First-principles data

[r²SCAN+rVV10] β-Si3N4(0001) with 6.0 NH2 and 6.0 NH per nm², etch step (*N)GeF3 + HF(g) → *NH + GeF4(g) (HF breaking the last Ge-N back bond; once the site has reacted with 2 HF; Ge in place of the reacting Si atom; the site also has a dative bond to *NH; the site also has a dative bond to *NH2), 1.50 nm² cell (remark: other bonds change too; the reference surface relaxed to a lower form): equilibrium length of the product's new N-H bond = 1.01 Å
[r²SCAN+rVV10] α-cristobalite SiO₂(101) surface with 4.9 single silanols/nm², etch step (*NH)SiF3 + HF(g) → *NH2 + SiF4(g) (HF breaking the last Si-N back bond), supercell cross-section 1.63 nm² (remark: the reference surface relaxed to a lower form): equilibrium length of the product's new N-H bond = 1.01 Å